Simulation summary

* tetragonal Cu₂Ba₂TeSF₂ (P4mm): DFT (r2SCAN) effective mass of electrons 0.43 m0
* tetragonal NbNa₂F₆ (P4₂/mnm): DFT (r2SCAN) energy separation between the spin-up and spin-down valence band maxima 5.35 eV, CBM offset between the two spin channels 0.51 eV
* Ga2PaBr6 (R-3): hybrid DFT (HSE06) calculated electronic band gap 3.10 eV
* monoclinic WAmFeNaO₆ (P2₁): r2SCAN+U V_zz at the Na nucleus 0.70 ×10²¹ V/m², η of the EFG at Na 0.89, magnitude of C_Q(Na) 1.76 MHz, highest Na NQR frequency 0.990 MHz, V_zz at the Fe nucleus 17.7 ×10²¹ V/m², η of the EFG at Fe 0.12